Ag2Au3 (space group C2/m, no. 12) (at 2 GPa) was studied in EAM (force field), where its lowest optical phonon frequency at Γ (imaginary shown as negative) equals 65.71 cm⁻¹. Within r2SCAN+rVV10, Au2Pd3Mg (space group P-3m1, no. 164) is found to have a volume per atom of 15.8 A^3/atom.